We ran HSE06 on r2SCAN geometries on an O atom (neighbours Zn at 1.84 Å (which has 4 O), In at 2.09 Å (5 O), In at 2.14 Å (5 O); 2.79 Å from the defect) at an O vacancy (charge +2; the missing O was bonded to 1 Ga and 3 Zn; nearest metals Zn at 1.8 Å, Ga at 2.0 Å, Zn at 2.8 Å, Zn at 2.8 Å and In at 3.5 Å) in amorphous InGaZnO4 of low density (5.24 g/cm³) (remark: such values missed their lab check; a learned potential made the glass; includes a lasting rearrangement of the glass) and found that its ¹⁷O quadrupolar coupling constant C_Q is -2.71 MHz and its η_Q is 0.61.